DFT results

MoSi2 (molybdenum silicide) [Pnma]
functional: r2SCAN
permittivity at 633 nm (ε1): 21
permittivity at 633 nm (ε2): 7.7

Ti-V-Re compound TiV2Re3 [P4/mmm]
functional: r2SCAN
permittivity at 633 nm (ε1): 4.1
permittivity at 633 nm (ε2): 24

SrLaIn [P63/mmc]
functional: r2SCAN
permittivity at 633 nm (ε1): -4.8
permittivity at 633 nm (ε2): 20

Sr-Pd-In-Ga compound SrPd2InGa [P4/nmm]
functional: r2SCAN
permittivity at 633 nm (ε1): -13
permittivity at 633 nm (ε2): 9.7

TaNbNiP [P21/m]
functional: r2SCAN
permittivity at 633 nm (ε1): 5.3
permittivity at 633 nm (ε2): 24

Sc-Au-Zn compound ScAu2Zn2 [I4/mmm]
functional: r2SCAN
permittivity at 633 nm (ε1): -9.2
permittivity at 633 nm (ε2): 15

ordered Sr0.5Ca1.5Zn [P4mm]
functional: r2SCAN
permittivity at 633 nm (ε1): -11
permittivity at 633 nm (ε2): 6.7

Ca3PdSn3Bi2 [P-62m]
functional: r2SCAN+rVV10
permittivity at 633 nm (ε1): 0.17
permittivity at 633 nm (ε2): 16

Ca-Pd-Au compound Ca4Pd3Au [P4/mmm]
functional: r2SCAN
permittivity at 633 nm (ε1): -12
permittivity at 633 nm (ε2): 8.5

La-Cu-Ga compound La2Cu5Ga [Cmcm]
functional: r2SCAN
permittivity at 633 nm (ε1): -8.3
permittivity at 633 nm (ε2): 14

La-Ti-Ir-Ga compound La2TiIr4Ga3 [P-4m2]
functional: r2SCAN
permittivity at 633 nm (ε1): 4.9
permittivity at 633 nm (ε2): 18

Sc-Cr-Al compound ScCr2Al4 [I4/mmm]
functional: r2SCAN
permittivity at 633 nm (ε1): 8.2
permittivity at 633 nm (ε2): 24

DyAs [Fm-3m]
functional: r2SCAN
permittivity at 633 nm (ε1): 7.8
permittivity at 633 nm (ε2): 10

La-Mg-Al compound LaMg3Al8 [P3m1]
functional: r2SCAN
permittivity at 633 nm (ε1): -21
permittivity at 633 nm (ε2): 32

Sc-Mg-Rh compound ScMgRh2 [Fm-3m]
functional: r2SCAN
permittivity at 633 nm (ε1): -3.7
permittivity at 633 nm (ε2): 11

LaScSi3 (lanthanum scandium silicide) [Cmcm]
functional: r2SCAN
permittivity at 633 nm (ε1): -3.2
permittivity at 633 nm (ε2): 19

Ca7Rh20B14 (calcium rhodium boride) [Fmmm]
functional: r2SCAN
permittivity at 633 nm (ε1): 1.7
permittivity at 633 nm (ε2): 18

BaRhSi3 (barium rhodium silicide) [I4mm]
functional: r2SCAN
permittivity at 633 nm (ε1): -7.0
permittivity at 633 nm (ε2): 12

Sc-Pd-Ag-Ga compound Sc4PdAg2Ga [R-3m]
functional: r2SCAN
permittivity at 633 nm (ε1): -0.32
permittivity at 633 nm (ε2): 10

La-Pd-Cu compound La2Pd5Cu2 [P4/mmm]
functional: r2SCAN
permittivity at 633 nm (ε1): 4.6
permittivity at 633 nm (ε2): 19

Ir2Ca2Ge2C [C2/m]
functional: r2SCAN
permittivity at 633 nm (ε1): 4.2
permittivity at 633 nm (ε2): 13

ScPd5S (scandium palladium sulfide) [P4/mmm]
functional: r2SCAN
permittivity at 633 nm (ε1): -1.1
permittivity at 633 nm (ε2): 25

Eu3Ga4Ge6 (europium gallium germanide) [C2/m]
functional: r2SCAN
permittivity at 633 nm (ε1): 19
permittivity at 633 nm (ε2): 21

ScMgGa [P63/mmc]
functional: r2SCAN
permittivity at 633 nm (ε1): -2.4
permittivity at 633 nm (ε2): 17

Ba-Sr-In-Ga compound Ba2Sr3InGa5 [P-6m2]
functional: r2SCAN
permittivity at 633 nm (ε1): 0.85
permittivity at 633 nm (ε2): 15

Sc-Mg-Cu compound Sc6MgCu5 [Cmmm]
functional: r2SCAN
permittivity at 633 nm (ε1): -2.3
permittivity at 633 nm (ε2): 9.3

Hf-Pd-Pt-Al compound Hf3Pd2PtAl3 [P-6]
functional: r2SCAN
permittivity at 633 nm (ε1): 4.5
permittivity at 633 nm (ε2): 25

SbTe3 [C2/m]
functional: r2SCAN+rVV10
permittivity at 633 nm (ε1): -31
permittivity at 633 nm (ε2): 5.4

Ta3Se4 [P63/m]
functional: r2SCAN
permittivity at 633 nm (ε1): 12
permittivity at 633 nm (ε2): 13

Ca-Ag-Ga compound CaAg7Ga5 [Imm2]
functional: r2SCAN
permittivity at 633 nm (ε1): -19
permittivity at 633 nm (ε2): 23

CaAg6Ge2 (calcium silver germanide) [P4/mmm]
functional: r2SCAN
permittivity at 633 nm (ε1): -8.7
permittivity at 633 nm (ε2): 15

Pd3Si (palladium silicide) [I-4]
functional: r2SCAN
permittivity at 633 nm (ε1): -5.3
permittivity at 633 nm (ε2): 16